{"compound": "Tc3Cu/a-HfO2 gate stack", "method": "DFT-r2SCAN", "remark": "a learned potential made the glass; this method failed a lab check: effective work function on HfO₂", "effective work function [eV]": 4.073}
{"compound": "crystalline W3Ta/a-Al2O3 gate stack, with 4.5 interfacial O atoms per nm²", "method": "DFT-r2SCAN", "remark": "a learned potential made the glass; this method failed its lab check", "effective work function [eV]": 4.527}
{"compound": "crystalline Mo3Ta/a-Al2O3 gate stack, with 4.5 interfacial O atoms per nm²", "method": "DFT-r2SCAN", "remark": "a learned potential made the glass; this method failed its lab check", "effective work function [eV]": 4.511}
{"compound": "Ca3Pt/a-HfO2 gate stack", "method": "DFT-r2SCAN", "remark": "a learned potential made the glass; this method failed a lab check: effective work function on HfO₂", "effective work function [eV]": 3.298}
{"compound": "crystalline Nb3Ta/a-ZrO2 gate stack", "method": "DFT-r2SCAN", "remark": "a learned potential made the glass; this method failed its lab check", "effective work function [eV]": 3.587}
{"compound": "NiPt/a-ZrO2 gate stack", "method": "DFT-r2SCAN", "remark": "a learned potential made the glass; this method failed a lab check: effective work function on HfO₂", "effective work function [eV]": 4.825}
{"compound": "crystalline PdTc/a-HfO2 gate stack, with 4.5 interfacial O atoms per nm²", "method": "DFT-r2SCAN", "remark": "a learned potential made the glass; this method failed its lab check", "effective work function [eV]": 5.156}
{"compound": "Pd3Be on amorphous ZrO2", "method": "DFT-r2SCAN", "remark": "a learned potential made the glass; this method failed a lab check: effective work function on HfO₂", "effective work function [eV]": 4.585}
{"compound": "largely disordered Ni3Zr on amorphous HfO2", "method": "DFT-r2SCAN", "remark": "a learned potential made the glass; this method failed its lab check", "effective work function [eV]": 3.959}
{"compound": "crystalline TaWN2/a-HfO2 gate stack, with 2 interfacial O atoms per nm²", "method": "DFT-r2SCAN", "remark": "a learned potential made the glass; this method failed its lab check", "effective work function [eV]": 5.132}
{"compound": "crystalline Zr3MoN4/a-HfSiO4 gate stack, with 7 interfacial O atoms per nm²", "method": "DFT-r2SCAN", "remark": "a learned potential made the glass; this method failed its lab check", "effective work function [eV]": 4.785}
{"compound": "InNi/a-HfO2 gate stack", "method": "DFT-r2SCAN", "remark": "a learned potential made the glass; this method failed a lab check: effective work function on HfO₂", "effective work function [eV]": 4.050}
{"compound": "crystalline V3Ag/a-Al2O3 gate stack, with 7 interfacial O atoms per nm²", "method": "DFT-r2SCAN", "remark": "a learned potential made the glass; this method failed its lab check", "effective work function [eV]": 4.022}
{"compound": "largely disordered Ba3Ni/a-HfO2 gate stack, with 2 interfacial O atoms per nm²", "method": "DFT-r2SCAN", "remark": "a learned potential made the glass; this method failed its lab check", "effective work function [eV]": 3.388}
{"compound": "Mo3Rh/a-ZrO2 gate stack", "method": "DFT-r2SCAN", "remark": "a learned potential made the glass; this method failed a lab check: effective work function on HfO₂", "effective work function [eV]": 4.197}
{"compound": "In3Al/a-Al2O3 gate stack", "method": "DFT-r2SCAN", "remark": "a learned potential made the glass; this method failed a lab check: effective work function on HfO₂", "effective work function [eV]": 3.773}
{"compound": "largely disordered NiY/a-ZrO2 gate stack, with 2 interfacial O atoms per nm²", "method": "DFT-r2SCAN", "remark": "a learned potential made the glass; this method failed its lab check", "effective work function [eV]": 3.638}
{"compound": "Mg/a-SiO2 gate stack", "method": "DFT-r2SCAN", "remark": "a learned potential made the glass", "effective work function [eV]": 3.359, "separated-electrode WF [eV]": 3.579}
{"compound": "crystalline HfMoN2/a-Al2O3 gate stack, with 2 interfacial O atoms per nm²", "method": "DFT-r2SCAN", "remark": "a learned potential made the glass; this method failed its lab check", "effective work function [eV]": 4.437}
{"compound": "CaZr/a-SiO2 gate stack", "method": "DFT-r2SCAN", "remark": "a learned potential made the glass", "effective work function [eV]": 3.141, "separated-electrode WF [eV]": 2.676, "unrelaxed work of adhesion [J/m2]": 3.025}
{"compound": "Sr3Be/a-SiO2 gate stack", "method": "DFT-r2SCAN", "remark": "a learned potential made the glass", "effective work function [eV]": 2.894, "separated-electrode WF [eV]": 2.542}
{"compound": "Lu/a-Al2O3 gate stack", "method": "DFT-r2SCAN", "remark": "a learned potential made the glass; this method failed a lab check: effective work function on HfO₂", "effective work function [eV]": 3.360}
{"compound": "largely disordered BaNb on amorphous Al2O3 with 7 O/nm² between them", "method": "DFT-r2SCAN", "remark": "a learned potential made the glass; this method failed its lab check", "effective work function [eV]": 3.250}
{"compound": "crystalline Ti3V on amorphous HfO2", "method": "DFT-r2SCAN", "remark": "a learned potential made the glass; this method failed its lab check", "effective work function [eV]": 3.518}